First-principles data

formula & space group & method & remark & result \\
\hline
Sn (100)/NaCl (110) interface & - & r2SCAN+rVV10 & - & separation between the metal and substrate slabs 3.23 Å \\
rhombohedral ZnAlSbTe(11$\bar{2}$0) surface & #160 & r2SCAN & - & ionization potential (IP) 5.23 eV \\
tetragonal Cu$_{2}$AlBSe$_{4}$(110) surface & #82 & r2SCAN & perhaps lowered by a distortion & surface formation energy 0.76 J/m2 \\
Pcca BiGaO3(001) on Pna21 MgSiN2(010) & - & r2SCAN+rVV10 & - & interface separation energy 2.59 J/m2; shortest interatomic distance across the interface 1.67 Å; interface dipole 0.436 eV \\
cubic Xe (100) on top of cubic Si (100) & - & r2SCAN+rVV10 & - & interface separation energy 0.161 J/m2; shortest interatomic distance across the interface 3.60 Å; interface dipole -0.433 eV \\
cubic TiC (100)/trigonal CaIr$_{2}$P$_{2}$ (10$\bar{1}$0) Schottky contact & - & r2SCAN+rVV10 with HSE06 band edges & this method failed a lab check: a barrier's change between two metals on one substrate & E$_{c}$ − E$_{F}$ at the interface 0.525 eV; E$_{F}$ − E$_{v}$ at the interface 0.146 eV \\
In$_{0.5}$Ga$_{0.5}$As$_{0.125}$Sb$_{0.875}$/InAs$_{0.1875}$P$_{0.5}$Sb$_{0.3125}$ interface grown on GaSb(001) & - & HSE06+SOC & - & conduction band discontinuity ΔE$_{c}$ (positive if higher in InAs$_{0.1875}$P$_{0.5}$Sb$_{0.3125}$) -0.300 eV; valence band discontinuity ΔE$_{v}$ (positive if higher in In$_{0.5}$Ga$_{0.5}$As$_{0.125}$Sb$_{0.875}$) 0.564 eV; theoretical energy gap of In$_{0.5}$Ga$_{0.5}$As$_{0.125}$Sb$_{0.875}$ 0.248 eV; theoretical energy gap of InAs$_{0.1875}$P$_{0.5}$Sb$_{0.3125}$ 0.512 eV \\
rhombohedral Fe$_{2}$O$_{3}$ (10$\bar{1}$1)/tetragonal SnO$_{2}$ (100) junction & - & r2SCAN+rVV10 with HSE06 band edges & - & valence band discontinuity ΔE$_{v}$ (positive if higher in Fe$_{2}$O$_{3}$) 1.57 eV; conduction band discontinuity ΔE$_{c}$ (positive if higher in Fe$_{2}$O$_{3}$) 2.16 eV \\
monoclinic AlWO$_{4}$ (20$\bar{1}$)/tetragonal CuGaSe$_{2}$ (101) junction & - & r2SCAN+rVV10 with HSE06 band edges & - & valence band discontinuity ΔE$_{v}$ (positive if higher in AlWO$_{4}$) -1.40 eV; conduction band discontinuity ΔE$_{c}$ (positive if higher in AlWO$_{4}$) -0.435 eV \\
tetragonal TiSb$_{2}$ (101) on top of rhombohedral Ba$_{3}$V$_{2}$O$_{8}$ (01$\bar{1}$5) & - & r2SCAN+rVV10 & - & shortest interatomic distance across the interface 1.97 Å; interface dipole 1.17 eV \\
trigonal Ge$_{2}$As$_{2}$Te$_{5}$ (0001) on top of hexagonal BaAgSb (0001) & - & r2SCAN+rVV10 & - & interface separation energy 0.565 J/m2; shortest interatomic distance across the interface 3.32 Å; interface dipole 2.98 eV \\
PtSe$_{2}$/W$_{0.25}$Mo$_{0.75}$Te$_{2}$ heterobilayer & - & r2SCAN+rVV10 & - & E$_{b}$ 16.2 meV/Å^2; separation between the two sheets 3.65 Å; interface dipole 0.194 eV \\
orthorhombic Mg$_{2}$AsN$_{3}$ & #36 & r2SCAN & - & G-modulus 77 GPa; Young's modulus 196 GPa \\
tetragonal TaP (101) on top of orthorhombic Cu$_{2}$SnTe$_{3}$ (121) & - & r2SCAN+rVV10 & - & interface separation energy 1.66 J/m2; shortest interatomic distance across the interface 2.34 Å; contact potential -0.247 eV \\
tetragonal Ca$_{4}$As$_{2}$O (101)/trigonal Mg$_{3}$Sb$_{2}$ (0001) junction, lattice match 3 & - & r2SCAN+rVV10 with HSE06 band edges & - & valence band discontinuity ΔE$_{v}$ (positive if higher in Ca$_{4}$As$_{2}$O) -0.711 eV; conduction band discontinuity ΔE$_{c}$ (positive if higher in Ca$_{4}$As$_{2}$O) 0.631 eV \\
FeCo3Al2 & P-3m1 & r2SCAN & - & bulk elastic modulus 192 GPa \\